Simulation summary

Compound	Case	Method	Remark	Result
gaseous Si(tBu)Cl	name: (tert-butyl)chlorosilicon	ωB97M-V//ωB97X-D3(BJ)	not checked against measurements	adiabatic electron affinity 0.89 eV
gaseous SeHMe	name: hydrido(methyl)selenium	r2SCAN-D4//ωB97X-D3(BJ)	not checked against measurements; the ion is at best metastable	adiabatic electron affinity (the anion is in loosely held pieces) -0.25 eV
gaseous Si2H5(NiPr2)	name: (diisopropylamino)disilane	PBE0-D3(BJ)//ωB97X-D3(BJ)	this method's mean absolute error is over its lab check's limit; the ion is at best metastable	adiabatic electron affinity -0.51 eV
gaseous Hf(MeCp)(NMe2)2	name: bis(dimethylamido)(methylcyclopentadienyl)hafnium	PBE0-D3(BJ)//ωB97X-D3(BJ)	not checked against measurements; more diffuse functions might bind the anion more	adiabatic electron affinity 0.03 eV; anion vertical detachment energy 0.10 eV
gaseous AsH(SiMe3)	name: hydrido(trimethylsilyl)arsenic	ωB97M-V//ωB97X-D3(BJ)	not checked against measurements	adiabatic electron affinity 1.54 eV
gaseous Ta(NtBu)(NMe2)3	name: (tert-butylimido)tris(dimethylamido)tantalum	r2SCAN-D4//ωB97X-D3(BJ)	not checked against measurements; the ion is at best metastable	adiabatic electron affinity -0.34 eV; anion vertical detachment energy 0.63 eV
gaseous RuS3	name: ruthenium trisulfide	ωB97M-V//ωB97X-D3(BJ)	not checked against measurements; the double hybrid and the other functionals disagree	adiabatic electron affinity 3.12 eV
gaseous CH3CH2CHCH2CH3	-	ωB97M-V//ωB97X-D3(BJ)	not checked against measurements; the ion is at best metastable	adiabatic electron affinity -0.07 eV
gaseous BCl(OSiMe3)	name: chloro(trimethylsiloxo)boron	ωB97M-V//ωB97X-D3(BJ)	not checked against measurements	adiabatic electron affinity (the anion is in loosely held pieces) 1.37 eV
gaseous Fe(CO)3(PH3)	name: tricarbonyl(phosphine)iron	PBE0-D3(BJ)//ωB97X-D3(BJ)	not checked against measurements; the double hybrid and the other functionals disagree; a ground state's spin is unsure	adiabatic electron affinity 1.57 eV
gaseous TiCl3Br	name: bromotrichlorotitanium	ωB97M-V//ωB97X-D3(BJ)	not checked against measurements; unsure, as CCSD(T) disagrees	adiabatic electron affinity 3.16 eV; anion vertical detachment energy 3.58 eV
gaseous CH2Ph	name: benzyl radical	PBE0-D3(BJ)//ωB97X-D3(BJ)	this method's mean absolute error is over its lab check's limit	adiabatic electron affinity 0.81 eV
gaseous TaCl3(NMe2)	name: trichloro(dimethylamido)tantalum	B2GP-PLYP-D3(BJ)//ωB97X-D3(BJ)	not checked against measurements; a ground state's spin is unsure	adiabatic electron affinity 1.00 eV; anion vertical detachment energy 1.58 eV
gaseous (SiF3)2O	name: hexafluorodisiloxane	B2GP-PLYP-D3(BJ)//ωB97X-D3(BJ)	the ion is at best metastable	adiabatic electron affinity -0.12 eV
gaseous iBu	name: isobutyl radical	r2SCAN-D4//ωB97X-D3(BJ)	this method's mean absolute error is over its lab check's limit	adiabatic electron affinity -0.09 eV
gaseous CHF3	name: trifluoromethane	CCSD(T)//ωB97X-D3(BJ)	not checked against measurements; the ion is at best metastable	adiabatic electron affinity (the anion is in loosely held pieces) -0.96 eV; anion vertical detachment energy (the anion is in loosely held pieces) 3.36 eV
gaseous SiH2FCl	name: chlorofluorosilane	PBE0-D3(BJ)//ωB97X-D3(BJ)	this method's mean absolute error is over its lab check's limit; the ion is at best metastable	adiabatic electron affinity -0.05 eV
gaseous SO3	name: sulfur trioxide	PBE0-D3(BJ)//ωB97X-D3(BJ)	this method's mean absolute error is over its lab check's limit	adiabatic electron affinity 2.28 eV
gaseous CH3CCH2	-	ωB97M-V//ωB97X-D3(BJ)	not checked against measurements	adiabatic electron affinity 0.65 eV
gaseous Si(NsBu2)	name: (di-sec-butylamido)silicon	r2SCAN-D4//ωB97X-D3(BJ)	not checked against measurements; a ground state's spin is unsure	adiabatic electron affinity 0.37 eV; anion vertical detachment energy 0.47 eV
gaseous TaCl3(SMe)	name: trichloro(methanethiolato)tantalum	ωB97M-V//ωB97X-D3(BJ)	not checked against measurements	adiabatic electron affinity 1.62 eV
gaseous SiCl(OMe)3	name: chlorotrimethoxysilane	B2GP-PLYP-D3(BJ)//ωB97X-D3(BJ)	not checked against measurements; the ion is at best metastable	adiabatic electron affinity -0.83 eV; anion vertical detachment energy 1.96 eV
gaseous TeH	name: tellurium monohydride	CCSD(T)//ωB97X-D3(BJ)	-	adiabatic electron affinity 2.00 eV
gaseous AlMe2(NiPr2)	name: (diisopropylamido)dimethylaluminium	PBE0-D3(BJ)//ωB97X-D3(BJ)	not checked against measurements; the ion is at best metastable	adiabatic electron affinity -0.13 eV; anion vertical detachment energy 0.54 eV